First-principles data

monoclinic SrBaNH (Cm), under biaxial strain of +2% in the (010) plane | HSE06@PBE | theoretical direct band gap 2.881 eV